Calculated properties

Within HSE06 on r2SCAN geometries, an In atom (bonded to 6 O; 3.71 Å from the defect) at an O vacancy (charge 0; the missing O was bonded to 2 In and 2 Zn; nearest metals In at 1.7 Å, In at 2.0 Å, Zn at 2.1 Å, Zn at 2.5 Å and In at 3.6 Å) in a-InZnO (In:Zn = 1:1) (remark: such values missed their lab check, which had only other elements; a learned potential made the glass) is found to have a quadrupole coupling C_Q of ¹¹⁵In of -125 MHz.
An In atom (bonded to 5 O; 3.82 Å from the defect) at interstitial H (charge +1; as a hydroxyl; nearest metals Zn at 2.4 Å, In at 2.5 Å, Zn at 2.5 Å, In at 2.9 Å and Zn at 3.1 Å) in a-InZnO (In:Zn = 2:1) was studied in r²SCAN (remark: such values missed their lab check, which had only other elements; a learned potential made the glass), where its quadrupole coupling C_Q of ¹¹⁵In equals 331 MHz and its field-gradient asymmetry η equals 0.62.
Within HSE06 on r2SCAN geometries, an In atom (bonded to 5 O; 3.67 Å from the defect) at interstitial H (charge +1; as a hydroxyl; nearest metals Zn at 2.4 Å, In at 2.6 Å, Zn at 2.8 Å, Ga at 3.2 Å and Ga at 3.4 Å) in amorphous 3:2:1 indium-gallium-zinc oxide (remark: such values missed their lab check, which had only other elements; a learned potential made the glass) is found to have a quadrupole coupling C_Q of ¹¹⁵In of 163 MHz.
An In atom (bonded to 6 O; 3.42 Å from the defect) at interstitial H (charge -1; as a hydroxyl; nearest metals In at 2.5 Å, Ga at 2.6 Å, In at 2.6 Å, In at 2.7 Å and In at 3.3 Å) in a-InGaO (In:Ga = 2:1) was studied in HSE06 on r2SCAN geometries (remark: such values missed their lab check, which had only other elements; a learned potential made the glass; metals trap two of the electrons, and in HSE06 such forms are almost never as stable as charge +1), where its quadrupole coupling C_Q of ¹¹⁵In equals -154 MHz.
Within LAK on r2SCAN geometries, an In atom (bonded to 5 O; 3.70 Å from the defect) at an O vacancy holding one H (charge +1; as H on metal; the missing O was bonded to 2 In and 2 Zn; nearest metals Zn at 1.9 Å, Zn at 1.9 Å, In at 2.1 Å, In at 2.5 Å and Zn at 3.7 Å) in amorphous 3:1:1 indium-gallium-zinc oxide (remark: such values missed their lab check, which had only other elements; a learned potential made the glass) is found to have a quadrupole coupling C_Q of ¹¹⁵In of 128 MHz.
Within HSE06 on r2SCAN geometries, an In atom (bonded to 6 O; to 5 O without the defect; 2.96 Å from the defect) at interstitial H (charge -1; as a hydroxyl; nearest metals Ga at 2.5 Å, In at 2.7 Å, In at 2.8 Å, In at 3.0 Å and Ga at 3.0 Å) in amorphous 2:3:1 indium-gallium-zinc oxide (remark: such values missed their lab check, which had only other elements; a learned potential made the glass; it may ionize in a larger cell; metals trap two of the electrons, and in HSE06 such forms are almost never as stable as charge +1; the sign means little, as η is near 1) is found to have a quadrupole coupling C_Q of ¹¹⁵In of -171 MHz.
Within r2SCAN with semicore states, an In atom (bonded to 6 O at 2.10 to 2.36 Å) in amorphous In2O3 (defect-free, quenched sample 5) (remark: such values missed their lab check, which had only other elements; a learned potential made the glass) is found to have a quadrupole coupling C_Q of ¹¹⁵In of 266 MHz.
Within r²SCAN, an In atom (bonded to 4 O and 1 H; to 5 O without the defect; 1.67 Å from the defect) at an O vacancy holding one H (charge -1; as H on metal; the missing O was bonded to 3 In and 1 Zn; nearest metals In at 1.7 Å, Zn at 1.7 Å, In at 2.1 Å, In at 2.5 Å and Ga at 3.6 Å) in InGaZnO4 in the amorphous state (remark: such values missed their lab check, which had only other elements; a learned potential made the glass; it may ionize in a larger cell; metals trap two of the electrons, and in HSE06 such forms are almost never as stable as charge +1) is found to have a quadrupole coupling C_Q of ¹¹⁵In of -187 MHz and a field-gradient asymmetry η of 0.86.